Simulation summary

SiO2 on GaN(1-100), N vacancy (charge +3; 4.4 Å into the GaN from the interface; nearest its centre are Ga at 2.4 Å, Ga at 2.4 Å and Ga at 2.4 Å) in a stack by PBEsol on HSE06 geometries (remark: atoms' shifts narrowly missed their lab check; one small model of the interface) => initial-state N 1s core-electron binding energy shift (ΔCEBE) induced by the defect on one atom lying 3.2 Å from its centre, the highest in value of 3 classes at that radius 1.59 eV, defect-induced initial-state Ga 2p core-level shift for one atom 3.2 Å from the defect center 1.38 eV, mean initial-state N 1s core-level shift (CLS) in binding energy due to the defect for 2 atoms at 3.3 Å from its centre 1.50 eV
fully strained Al0.25Ga0.75N epilayer on GaN(0001), N vacancy (charge +3; 1.6 Å into the Al0.25Ga0.75N from the interface at the N face (000-1) of GaN; nearest its centre are Al at 2.4 Å, Ga at 2.4 Å and Ga at 2.4 Å) in a stack by PBEsol on HSE06 geometries (remark: atoms' shifts narrowly missed their lab check; one small model of the interface; the alloy is an ordered stand-in) => mean initial-state N 1s core-electron binding energy shift (ΔCEBE) induced by the defect on 4 atoms lying 3.2 Å from its centre, the higher in value of 2 classes at that radius 1.33 eV, defect-induced initial-state Ga 2p core-level shift for one atom 3.2 Å from the defect center 1.15 eV, mean initial-state N 1s core-level shift (CLS) in binding energy due to the defect for 2 atoms at 3.3 Å from its centre 1.29 eV